| Crystal | Symmetry | Case | Functional | Mean ⁷¹Ga isotropic chemical shift δ_iso [ppm] |
|---|---|---|---|---|
| tetragonal Sr3Ga2O6 | #139 | element: Ga | an NMR calculation (GIPAW in r2SCAN-L, calibrated on measured shifts) | 117 |